Calculated properties

AlBNSb (P3m1), (11-20) surface, 3.4 Å film by r²SCAN → specific surface energy 0.22 J m-2
CdZnNa4S4 (I222), (001) surface plane, 21.8 Å thin film by GGA-PBEsol → specific surface energy 0.32 J m-2